palladium tin telluride (PdSnTe₄) (C2/m, #12) (keeping the PdSnSe₄ lattice) was studied in r²SCAN+D3(BJ), where its average nearest-neighbor distance ⟨dNN⟩ equals 2.663 Å and its Te-site bond length averaged over the 3 nearest neighbours equals 2.725 Å. Hf2N2Se (P63/mmc) (on the lattice of Hf2N2S) was studied in r²SCAN, where its average nearest-neighbor distance ⟨dNN⟩ equals 2.252 Å and its Se-site bond length averaged over the 12 nearest neighbours equals 2.973 Å. rhombohedral perovskite lanthanum aluminate ((0001) biaxial strain, ε∥ = -4.5%, ε⊥ = 0) was studied in r²SCAN, where its average nearest-neighbor distance ⟨dNN⟩ equals 1.984 Å, its distance from oxygen to the closest atom in its first coordination shell equals 1.839 Å and its maximum distance from O to its first-shell neighbors equals 1.839 Å. NbVPd2 (P4/mmm) (on the lattice of TaNbPd2) was studied in r²SCAN, where its average nearest-neighbor distance ⟨dNN⟩ equals 2.799 Å and its V-site bond length averaged over the 12 nearest neighbours equals 2.834 Å. Within HSE, sodium silver platinum bromide (NaAgPtBr₆) (P312, #149) is found to have an average nearest-neighbor distance ⟨dNN⟩ of 2.590 Å, a lattice parameter along the a axis of 7.017 Å, a lattice parameter c of 6.475 Å and a mean first-shell distance ⟨R⟩ for the Br site of 2.475 Å. A15 V3Au (Pm-3n) (+1.6% biaxial strain in the (110) plane, other dimensions held) was studied in r²SCAN, where its average nearest-neighbor distance ⟨dNN⟩ equals 2.509 Å, its distance from vanadium to the closest atom in its first coordination shell equals 2.428 Å and its maximum distance from V to its first-shell neighbors equals 3.014 Å. Within r²SCAN, Rh2ZnAl (Fm-3m) (+2% uniaxial strain along [001], other dimensions held) is found to have an average nearest-neighbor distance ⟨dNN⟩ of 2.596 Å, a distance from aluminum to the closest atom in its first coordination shell of 2.596 Å and a maximum distance from Al to its first-shell neighbors of 2.596 Å. Within HSE06+D3, bromine monochloride (BrCl) (Cmcm, #63) ((100) biaxial strain, ε∥ = +1%, ε⊥ = 0) is found to have an average nearest-neighbor distance ⟨dNN⟩ of 2.374 Å, a distance from chlorine to the closest atom in its first coordination shell of 2.374 Å and a maximum distance from Cl to its first-shell neighbors of 2.374 Å. Within r²SCAN, BaCuAs2 (Cmcm) (on the lattice of BaPdAs2) is found to have an average nearest-neighbor distance ⟨dNN⟩ of 2.782 Å and a Cu-site bond length averaged over the 5 nearest neighbours of 2.581 Å. calcium oxide (CaO) ((110) biaxial strain, ε∥ = +2%, ε⊥ = 0) was studied in r²SCAN, where its average nearest-neighbor distance ⟨dNN⟩ equals 2.429 Å, its distance from oxygen to the closest atom in its first coordination shell equals 2.429 Å and its maximum distance from O to its first-shell neighbors equals 2.453 Å. V6CoSe2 (P-62m) (on the lattice of Ti6CoSe2) was studied in r²SCAN (remark: doubtful), where its average nearest-neighbor distance ⟨dNN⟩ equals 2.554 Å and its mean first-shell distance ⟨R⟩ for the V site equals 2.820 Å. Within r²SCAN, intermetallic Ti₄TaRh₃ (P4/mmm, #123) (keeping the Ti₄TaCu₃ lattice) is found to have an average nearest-neighbor distance ⟨dNN⟩ of 2.693 Å and a Rh-site bond length averaged over the 12 nearest neighbours of 2.728 Å. scandium yttrium aluminum nitride (Sc₂YAl₂N₅) (R3m, #160) ((0001) biaxial strain, ε∥ = +3%, ε⊥ = 0) was studied in HSE, where its average nearest-neighbor distance ⟨dNN⟩ equals 2.227 Å, its distance from aluminum to the closest atom in its first coordination shell equals 2.163 Å and its maximum distance from Al to its first-shell neighbors equals 2.189 Å. Within r²SCAN+D3(BJ), zirconium tin platinum sulfide (ZrSnPtS₆) (P3m1, #156) (under +0.75% shear between [11-20] and [1-100]) is found to have an average nearest-neighbor distance ⟨dNN⟩ of 2.501 Å, a distance from zirconium to the closest atom in its first coordination shell of 2.549 Å and a maximum distance from Zr to its first-shell neighbors of 2.556 Å. Within GGA-PBEsol, Sr2CdO3 (Imm2) (+2.4% biaxial strain in the (001) plane, other dimensions held) is found to have an average nearest-neighbor distance ⟨dNN⟩ of 2.396 Å. GaIn₃P₂As₂ (Amm2, #38) (under +1.12% shear between [100] and [010]) was studied in HSE, where its average nearest-neighbor distance ⟨dNN⟩ equals 2.502 Å, its distance from phosphorus to the closest atom in its first coordination shell equals 2.466 Å and its maximum distance from P to its first-shell neighbors equals 2.588 Å.